{"compound": "Sr(Hf) substitutional point defect at the 180° domain wall with (010) wall plane in FE orthorhombic Pca2_1 HfO₂", "system": "tetragonal mode in antiphase across the wall, in-register polar layers (Pbca-like), -2 charge state, defect position (0, 0, 0) in nonpolar parent cell units, one defect every 53 Å² of wall, wall motion via oxygen crossing the cation layer", "method": "r2SCAN+rVV10", "remark": "not checked against measurements", "energy barrier for moving the defect-free domain wall over the same wall area [eV]": 0.826}
{"compound": "amorphous InGaZnO₄ quenched at 270 K/ps", "system": "Zn atom (bonded to 3 O; to 4 O without the defect; 1.77 Å from the defect) at an O vacancy (charge 0; the missing O was bonded to 1 In and 2 Zn; nearest metals Zn at 1.4 Å, In at 1.7 Å, Zn at 1.8 Å, In at 3.2 Å and Zn at 3.5 Å)", "method": "LAK on r2SCAN geometries", "remark": "such values missed their lab check; a learned potential made the glass; the structure isn't a minimum in HSE06", "C_Q(⁶⁷Zn) [MHz]": -31.5}
{"compound": "ZrN", "space_group": "Fm3̄m", "system": "freestanding 1.37-nm-thick (100)-oriented thin film, 6-layer slab", "method": "PBEsol on rescaled r2SCAN geometries", "remark": "this method missed its lab check on elements' work functions", "work function [eV]": 2.32}
{"compound": "P on S's site in free-standing monolayer 2H-MoS2", "method": "HSE06", "remark": "such sites, shapes and spins missed their lab check", "N_↑ − N_↓ (q = +1) [μ_B]": 0.0, "separation between the P atom and its closest neighbour, Mo, for q = +1 [Å]": 2.32, "P Bader charge, charge state +1 [e]": -0.35, "N_↑ − N_↓ (q = 0) [μ_B]": 1, "separation between the P atom and its closest neighbour, Mo, for q = 0 [Å]": 2.36, "P Bader charge, charge state 0 [e]": -0.36}